According to HSE06, MgGdCu$_2$ intermetallic (Fm$\bar{3}$m) has a lowest optical phonon at the zone centre (negative if imaginary) of 83.34 cm⁻¹.

At the rVV10 level, Ag$_3$Ga$_3$S$_3$Te$_2$Se (P31m) (on the lattice of In3Ga3S3Te2Se) (remark: doubtful: a control may not isolate what it is meant to, or may not be quite as described; without LO-TO splitting) shows a highest zone-center phonon of 243 cm-1.

At the AM05 level, Sn$_2$Cd$_2$Se$_3$Te (Pm) shows a volume of 31.9 Å³/atom.

At the PBEsol level, Ca4PbTe5 (I4/mmm) shows a volume of 31.7 Å³/atom.

According to MACE-MPA-0 (machine-learned potential), the barium strontium titanium sulfide BaSrTiS$_4$ (P2$_1$/m) has a volume of 28.2 Å³/atom.

According to PBEsol0+SOC, CsBiSTe (R3m) has a lowest optical phonon at the zone centre (negative if imaginary) of 22.01 cm⁻¹.

At the LDA level, the tin tantalum niobium oxide SnTaNbO$_6$ (Cm) (+1% biaxial strain in the (001) plane, other dimensions held) shows an energy relative to the unstrained cell of 2.584 meV/atom and a mean in-plane stress, positive in tension of 2.890 GPa.

At the WC level, CdMgSSe (Cm) (remark: doubtful: it includes the strain energy of another functional's geometry) shows a formation energy of -0.97 eV/atom.

At the LDA level, palladium diantimonide (Pnnm) shows a formation energy of -0.30 eV/atom.

At the PBEsol level, iridium monoboride (P$\bar{6}$m2) shows a volume of 10.6 Å³/atom.

According to PBEsol, Sc3P2Se (Immm) (on the lattice of Sc3As2Se) has a density of states within about 0.2 eV of the Fermi level of 0.313 states/eV per atom.

According to LDA, CaLaN4 (C2) has a density of states within about 0.2 eV of the Fermi level of 0.490 states/eV per atom.